Computed values

According to r²SCAN + Boltzmann transport, RhTe (P63/mmc) (remark: this method missed its lab check) has a phonon-limited resistivity at 295 K (along a) of 26.8 μΩ cm, a phonon-limited resistivity at 295 K (along c) of 21.5 μΩ cm and a phonon-limited resistivity at 295 K (averaged over directions) of 24.7 μΩ cm.
At the PBE0-D3(BJ)//ωB97X-D3(BJ) level, the gas-phase electron-impact dissociative ionization e + GaFI2 → GaI2⁺ + F + 2e (remark: not checked against measurements) shows a thermochemical threshold energy at 0 K of 12.29 eV.
At the r²SCAN+rVV10 level, a free-standing (111) film of 2 cation layers cut from non-polar orthorhombic (Pbcn) Hf0.5Zr0.5O2 (indexed on a 4.9 × 5.7 × 5.2 Å cell, Hf and Zr in alternate planes, bare) (remark: this method missed its lab check; the film left that phase as it relaxed, and what it became depends on the search) shows a change from the bulk in the spacing between cation layers 1 and 2 (counted from the surface, mean of both faces) of -7.5 %.
According to r²SCAN+rVV10, polar orthorhombic (Pca21) HfO2 with N on 3.12% of the anion sites and compensating vacancies on 1.56% of the O sites ((001) film at +2% biaxial strain, Hf32O61N2 cell) has a mean Bader charge of Hf of 2.72 e, a mean Bader charge of O of -1.37 e and a mean Bader charge of N of -1.74 e.